Simulation summary

crystal & space group & case & method & remark & result & observed \\
\hline
tetragonal BaAgSn & P4/nmm & (100) surface, d$_{slab}$ = 7.3 Å & PBEsol+SOC & doubtful & density of states within about 0.2 eV of the Fermi level 0.812 states/eV per atom & - \\
tetragonal Na$_2$Fe$_2$OSe$_2$ & I4/mmm & (100) surface, d$_{slab}$ = 10.0 Å & r2SCAN meta-GGA & - & density of states within about 0.2 eV of the Fermi level 0.213 states/eV per atom; spin polarisation near the Fermi level -98.20 %; largest spin moment on one atom 3.534 μB & - \\
MgLaCu2Al & I-4m2 & (100) surface, 8.3 Å film & DFT-LDA & doubtful & density of states within about 0.2 eV of the Fermi level 0.849 states/eV per atom & - \\
rhombohedral BiSb$_2$Te$_4$ & R$\bar{3}$m & two-dimensional structure, N = 2 layers & HSE03 & - & density of states within about 0.2 eV of the Fermi level 0.391 states/eV per atom & - \\
Ag2In2Sn & P4/mbm & (100) surface, 16.4 Å film & DFT (PBEsol) & doubtful & density of states within about 0.2 eV of the Fermi level 0.370 states/eV per atom & - \\
rhombohedral Ca$_2$NiCu & R3m & (11$\bar{2}$0) surface, d$_{slab}$ = 6.1 Å & WC & - & density of states within about 0.2 eV of the Fermi level 0.699 states/eV per atom & - \\
HfTiNi2 & R-3m & (11-20) surface, 6.2 Å film & HSE06 hybrid DFT & - & density of states within about 0.2 eV of the Fermi level 0.627 states/eV per atom & - \\
orthorhombic Y$_2$IrNi & Amm2 & (110) surface, d$_{slab}$ = 8.4 Å & r²SCAN+rVV10 & - & density of states within about 0.2 eV of the Fermi level 0.495 states/eV per atom & - \\
Sc3Pd2Zn & P4/mmm & - & r²SCAN-L & - & density of states within about 0.2 eV of the Fermi level 0.656 states/eV per atom & - \\
trigonal PdAu$_3$Sn$_6$ & P3m1 & (11$\bar{2}$0) surface, d$_{slab}$ = 6.8 Å & HSE06 hybrid DFT & - & density of states within about 0.2 eV of the Fermi level 0.328 states/eV per atom & - \\
monoclinic Au$_4$Ag$_5$In & C2/m & - & DFT (PBEsol) & doubtful & density of states within about 0.2 eV of the Fermi level 0.251 states/eV per atom & - \\
tetragonal Ti$_2$ZnSn & I4/mmm & (100) surface, d$_{slab}$ = 4.0 Å & r²SCAN+D3(BJ) & - & density of states within about 0.2 eV of the Fermi level 1.768 states/eV per atom & - \\
cubic Tm & Fm$\bar{3}$m & - & r2SCAN meta-GGA & - & density of states within about 0.2 eV of the Fermi level 7.552 states/eV per atom; mean Fermi velocity 0.656 10⁵ m/s; spin polarisation near the Fermi level -73.57 %; largest spin moment on one atom 1.464 μB & Tm (hexagonal, P63/mmc): ordered moment = 7 μB (for Tm, neutron diffraction) \\
cubic BaPdSi & P2$_1$3 & (001) surface, d$_{slab}$ = 13.3 Å & MS-B86bl & - & density of states within about 0.2 eV of the Fermi level 0.484 states/eV per atom & - \\
Mg$_2$Zn$_2$Al & - & (100)-oriented film, slab thickness of about 13 Å, surface indexed in the ordered cell & r2SCAN meta-GGA & - & density of states within about 0.2 eV of the Fermi level 0.406 states/eV per atom & - \\
orthorhombic GaAlAs$_2$ & Imm2 & (100) surface, d$_{slab}$ = 5.6 Å & DFT (PBEsol) & - & density of states within about 0.2 eV of the Fermi level 0.342 states/eV per atom & - \\
orthorhombic LaGa$_2$Al$_4$ & Cmmm & - & HSE06 hybrid DFT & - & density of states within about 0.2 eV of the Fermi level 0.457 states/eV per atom & - \\
cubic ScCoPdAl & F$\bar{4}$3m & (110) surface, d$_{slab}$ = 6.5 Å & mBEEF & - & density of states within about 0.2 eV of the Fermi level 0.537 states/eV per atom; spin polarisation near the Fermi level 6.36 %; largest spin moment on one atom 1.482 μB & - \\
tetragonal HfTi$_2$Al$_4$ & I4/mmm & (101) surface, d$_{slab}$ = 8.3 Å & HISS & - & density of states within about 0.2 eV of the Fermi level 0.431 states/eV per atom & - \\
tetragonal Ti$_2$Ru$_3$Ga & P4/mmm & (110) surface, d$_{slab}$ = 8.6 Å & r2SCAN meta-GGA & - & density of states within about 0.2 eV of the Fermi level 0.673 states/eV per atom & - \\
monoclinic HfSbS$_4$ & C2/m & - & DFT-LDA & - & density of states within about 0.2 eV of the Fermi level 0.300 states/eV per atom & - \\
cubic CaMgYZn & F$\bar{4}$3m & - & AM05 & - & density of states within about 0.2 eV of the Fermi level 0.770 states/eV per atom; mean Fermi velocity 4.064 10⁵ m/s & - \\
monoclinic VSnS$_2$Se$_2$ & Pm & two-dimensional structure, N = 2 layers & rev-vdW-DF2 & - & density of states within about 0.2 eV of the Fermi level 0.453 states/eV per atom; largest spin moment on one atom 0.789 μB & - \\
Pd2Ni6N & - & (111) film, about 8 Å thick (on the ordered crystal's own axes) & r2SCAN meta-GGA & - & density of states within about 0.2 eV of the Fermi level 1.273 states/eV per atom & - \\